First-principles data

Compound & Symmetry & System & Method & Remark & Result \\
\hline
S-for-Si substitution at the Σ11 (113)[1-10] symmetric tilt grain boundary in cubic fluorite-type NiSi2 & - & most favorable segregation site, 1 solute per 0.72 nm² & r²SCAN & - & shortest S-Si distance from the solute 2.13 Å; shortest S-Ni distance from the solute 2.21 Å; Bader charge of the S solute -0.98 e; Voronoi volume of the S solute 16.2 Å³ \\
N vacancy near the interface of Si3N4 on the polar faces of GaN & - & a-Si3N4/GaN(000-1) N-face, interface 2, 4.0 Å into the a-Si3N4, site bonded to 3 Si & TASK & one site in one model; the same calculation in HSE06 missed its lab check & effective correlation energy U (charge +1) 2.65 eV \\
HfO2/SiO2 (La-doped) on Si(001) & - & O atom (bonded to 2 Si at 1.66 Å and 1 La at 2.98 Å; 2.8 Å into the amorphous SiO2 from the Si/SiO2 interface at the channel's upper face) in a stack & HSE06 ΔSCF & atoms' shifts narrowly missed their lab check; one small model of the interface & core-level O 1s binding-energy shift (relative to the mean line inside the amorphous SiO2 on the channel's upper face) 0.44 eV \\
Hf(OMe)4 adsorbed on hydroxylated α-Al2O3(0001), with 15.3 bridging OH per nm² & - & coverage 0.73 × 10¹⁴ cm⁻², molecular state & r2SCAN+rVV10 & - & net Bader charge on the adsorbate -0.02 e; vacuum level shift on adsorption 0.79 eV \\
gaseous Si(OtBu)3 & - & name: tris(tert-butoxo)silicon & ωB97M-V without VV10//ωB97X-D3(BJ) & not checked against measurements & mean static electronic polarizability 28.0 Å³ \\
gas-phase dissociation SiMe3(OEt) → SiMe3 + OEt & - & - & CCSD(T)//ωB97X-D3(BJ) & not checked against measurements; a structure keeps a stray imaginary mode & bond dissociation energy at 0 K 5.11 eV \\
Si28B6P4O75 model of BPSG with three B and two P for every 14 Si & - & reaction P=O + H2O → P(OH)-OH of one molecule with one P=O bond, one reaction site chosen for a low transition state: 1.46 Å double bond, attacked P 4-fold coordinated by O, doubly bonded O coordinated to 1 P & PBE0-D3(BJ) on r2SCAN+rVV10 geometries & barely checked against measurements; the glass is a bond-switching model; other bonds change too; probably about 0.2 eV too low, to judge by coupled cluster on molecules; a higher saddle may lie on the way & transition-state energy (relative to the free gas and the empty glass) 0.48 eV; activation barrier (from the molecule's lowest state beside the bond) 0.55 eV \\
aqueous cleavage of the Ge-Ge bond of GeH3-GeH3 (a cluster model of germanium) by water & - & direct pathway with no adduct intermediate, in pure water, 3 extra water molecules treated explicitly & LC-ωPBE-D3(BJ)/SMD//B3LYP-D4 & this method missed its lab check; the change with temperature is unreliable; rough, as its top isn't a saddle; ωB97M-V's barriers for Ge and SiGe are far above those from measured etch rates & log10 of the Eyring rate per bond in s⁻¹ (80 °C, in pure water) -15.1; log10 of the Eyring rate per bond in s⁻¹ (160 °C, in pure water) -11.1 \\
N on O's site in amorphous InGaZnO4 (cooled at 3 K/ps) & - & at an O site originally bonded to Ga at 1.87 Å, Zn at 2.06 Å, In at 2.12 Å & r²SCAN & a learned potential made the glass; not checked against measurements, and a related check on crystals missed; one site in one model & reaction energy of filling the O vacancy (negative if favourable) (from ½N2, charge 0 when empty and -1 when filled, Fermi level at the conduction band minimum) -0.08 eV; reaction energy of filling the O vacancy (negative if favourable) (from ½N2, charge +2 when empty and -1 when filled, Fermi level at the conduction band minimum) 0.19 eV \\
Al2Ti & Cmmm, orthorhombic & in the setting with a < b & RPBE + Boltzmann transport & the same calculation in r2SCAN missed its lab check & phonon-limited resistivity at 373 K (along a) 19.6 μΩ cm; phonon-limited resistivity at 373 K (along b) 27.4 μΩ cm; phonon-limited resistivity at 373 K (along c) 34.0 μΩ cm; phonon-limited resistivity at 373 K (averaged over directions) 25.6 μΩ cm \\
wurtzite-type Ga0.75Sc0.25N with charge-balanced vacancy concentrations of 2.08% on the cation sublattice and 2.08% on the N sublattice & - & zero stress, one Ga35Sc12N47 special quasirandom structure (SQS), single-domain & HSE06 & not checked against measurements & piezoelectric constant e33 1.34 C/m²; piezoelectric constant e31 -0.36 C/m²; piezoelectric constant e15 -0.24 C/m²; piezoelectric constant e31,f of a clamped film -0.89 C/m² \\
O2 adsorbate on Rh(111) precovered with ethylcyclopentadienyl at an areal density of 1.9 nm⁻² & - & A = 1.57 nm² & optB88-vdW//rev-vdW-DF2 & the same calculation in rev-vdW-DF2 missed its lab check on clean surfaces & adsorption energy (negative if bound) -2.03 eV \\